r2SCAN with independent particles and HSE06's gap, at 589 nm gives B-Ta₂O₅ (space group C2/c, monoclinic) a birefringence at 589 nm (if below the direct band gap) of 0.152 and a refractive index at 589 nm (for photon energies below the direct gap) of 2.24.
r2SCAN with independent particles and HSE06's gap, at 589 nm predicts that defect chalcopyrite Al₂CdTe₄ has a birefringence at 589 nm (if below the direct band gap) of 0.008 and a refractive index at 589 nm (for photon energies below the direct gap) of 2.96.
r2SCAN with independent particles and HSE06's gap, at 589 nm gives spinel ZnIn2O4 (space group Fd-3m) a birefringence at 589 nm (if below the direct band gap) of 0.000 and a refractive index at 589 nm (for photon energies below the direct gap) of 2.02.
r2SCAN with independent particles and HSE06's gap, at 589 nm predicts that ZnGa2GeN4 (space group I-42m) has a birefringence at 589 nm (if below the direct band gap) of 0.003 and a refractive index at 589 nm (for photon energies below the direct gap) of 2.30.
r2SCAN with independent particles and HSE06's gap, at 589 nm gives Sn₂CaO₅ (space group Pbam, orthorhombic) a birefringence at 589 nm (if below the direct band gap) of 0.070 and a refractive index at 589 nm (for photon energies below the direct gap) of 1.90.
r2SCAN with independent particles and HSE06's gap, at 589 nm gives ZnSb2O6 (space group P42/mnm) a birefringence at 589 nm (if below the direct band gap) of 0.075 and a refractive index at 589 nm (for photon energies below the direct gap) of 2.01.
r2SCAN with independent particles and HSE06's gap, at 589 nm predicts that scheelite-type CaMoO4 (space group I41/a) has a birefringence at 589 nm (if below the direct band gap) of 0.063 and a refractive index at 589 nm (for photon energies below the direct gap) of 2.07.